Within r2SCAN on r2SCAN+rVV10 geometries, an O atom (bonded to C; one of 3 alike) of gaseous tricarbonyl(methylcyclopentadienyl)manganese (Mn(MeCp)(CO)3) (free gas-phase molecule) is found to have an atoms-in-molecules (AIM) charge on O in the ground state of -1.17 e and a Bader charge on core-ionised O, counting the hole's positive charge of -0.68 e. Within r2SCAN+rVV10, the reaction [C8H17S]* + MoCl5 → Cl* + [C8H17S]MoCl4* at a full inhibitor layer of 1-octanethiol (bound by OctSH → C8H17S* + ½ H2; 5.9 per nm²), less one molecule per cell, on bare Mo(110) surface (1.54 nm² periodic slab model) (remark: not checked against measurements; the reference layer relaxed to a lower form) is found to have a reaction energy with the products still adsorbed, referenced to the separated reactants of -3.93 eV and an overall reaction energy, separated reactants to separated products of 1.27 eV. Within DFT (r2SCAN), an O atom (bonded to 1 In, 1 Ga and 1 Zn; 3.64 Å from the defect) at an O vacancy (charge +2; the missing O was bonded to 2 In and 2 Zn; nearest metals Zn at 2.3 Å, In at 2.5 Å, Zn at 3.1 Å, Ga at 3.3 Å and In at 3.3 Å) in underdense amorphous InGaZnO₄ of density 5.24 g/cm³ (remark: not checked against measurements; a learned potential made the glass; without the cell's charged background, about 0.2 eV higher per unit of positive charge; with the core hole its sign may differ) is found to have an initial-state O 1s binding energy relative to the average for oxygen in the defect-free film of 0.32 eV and an initial-state chemical shift of the O 1s XPS binding energy from the same atom's defect-free value of 0.22 eV. Within rev-vdW-DF2, the reaction CHCHCHCHCO* + O* → CCHCHCHCO* + OH* on Co(0001) (remark: this method missed its lab check) is found to have an Ea relative to separately adsorbed reactants of 1.17 eV. The recoil ejection of F from the surface of bare p(2×2) buckled-dimer (100) surface of silicon modified by adding 3.4 fluorine atoms per square nanometer (outward normal impulse on an outermost fluorine atom bound to 1 surface silicon atom, recoil energy 6.846 eV, one trajectory in a 1.18 nm² simulation cell at 0 K) was studied in r2SCAN molecular dynamics, where its potential energy gain after 6.76 fs equals 1.60 eV, its potential energy gain after 14.9 fs equals 3.30 eV, its potential energy gain after 25.24 fs equals 4.50 eV, its potential energy gain after 36.06 fs equals 5.21 eV and its potential energy gain after 51.62 fs equals 5.63 eV. Within rev-vdW-DF2, Al(CH3CH(CH2)CH3)2Cl adsorbed on Al-terminated θ-CuAl2(001) is found to have a shortest bond between an Al atom of the adsorbate and an Al atom of the surface of 2.83 Å, a minimum adsorbate–surface Cl–Al distance of 2.39 Å, a d(Al–C) in the adsorbate of 2.00 Å, a max. C-C bond length (adsorbate) of 1.54 Å and a d(Al–Cl) in the adsorbate of 2.33 Å. Within RPBE-D3//r2SCAN+rVV10, acetylacetone (enol) adsorbed on amorphous Si2N2O with 1.7 NH2, 3.4 OH and 3.4 NH per nm² (molecular adsorption, coverage 0.85 nm⁻²) (remark: not checked against measurements; one small patch, and a learned potential made the glass; the surface is metastable, as it has a lower form) is found to have an adsorption energy (negative if bound) of -0.75 eV. Within transition-state theory on ωB97M-V//r2SCAN+rVV10 with a CCSD(T) cluster correction, the reaction O-BCl2* + H2O → O-BCl(OH)* + HCl (co-reactant's ligand exchange; following O-H* + BCl3 → O-BCl2* + HCl; the grafted B is bonded to one O of the surface) on OH-terminated α-cristobalite SiO₂(101), 4.9 single SiOH/nm² (1.63 nm² simulation cell) (remark: r2SCAN+rVV10 missed its lab check on barriers) is found to have a log10 of the number of barrier crossings per second per free site from the gas at 1 Torr, 100 °C of 4.4, a log10 of the number of barrier crossings per second per free site from the gas at 1 Torr, 200 °C of 3.5, a log10 of the number of barrier crossings per second per free site from the gas at 1 Torr, 300 °C of 3.0, a log10 of the number of barrier crossings per second per free site from the gas at 1 Torr, 400 °C of 2.6, a log₁₀ of the first-order rate constant for reaction from the adsorbed state, in s⁻¹, at 100 °C of 5.3 and a log₁₀ of the first-order rate constant for reaction from the adsorbed state, in s⁻¹, at 200 °C of 6.8.